Simulation summary

Formula; Space group; Case; Functional; Remark; Largest long-lived d-shell local moment in the paramagnetic state [μB]; Maximum short-time (τ = 0) d-shell moment [μB]
AlB2-type MnB2; -; -; PBEsol+DMFT; -; 1.810; 2.495
MgCoCrS4 (magnesium cobalt chromium sulfide); Imma; Al atom occupying a Cr lattice site (Al_Cr), sublattice concentration 1/4; PBEsol+DMFT; -; 3.123; 3.333
L12 Ni3Al; -; Sb atom occupying an Al lattice site (Sb_Al), sublattice concentration 1/8; PBEsol+DMFT; -; 0.149; 1.002
B2 VRu; Pm-3m; Ge substituting for V, 6.25% Ge; PBEsol+DMFT; -; 0.475; 1.897
ScFe2Pt9 intermetallic; P4/mmm; neutral Pt vacancy (V_Pt) (site 1 of 4), 24-atom simulation cell; PBEsol+DMFT; not the ground state; 2.878; 3.016
Ti4Cr3N7 (titanium chromium nitride); I4mm; -; PBEsol+DMFT; not the ground state; 2.552; 2.867
TiMn2Ga5 intermetallic; I4/mmm; (100) surface, 5.7 Å slab; PBEsol+DMFT; -; 3.164; 3.393
LiFeSiO4; Pc; Na substituting for Li, 1 in 4; PBEsol+DMFT; -; 4.709; 4.736
PbPdO2 (lead palladium oxide); Imma; neutral O vacancy (V_O), 32-atom simulation cell; PBEsol+DMFT; -; 0.061; 0.905
Na3Ag3Mn3Te5S; P3; large pair separation; PBEsol+DMFT; not the ground state; 4.830; 4.848
ScRhPtZn; F-43m; neutral Pt vacancy, 32-atom cell; PBEsol+DMFT; -; 0.065; 1.125
CuMn4GaSe8 (copper manganese gallium selenide); I-4m2; Ge atom occupying a Mn lattice site (Ge_Mn), sublattice concentration 1/8; PBEsol+DMFT; -; 3.792; 3.937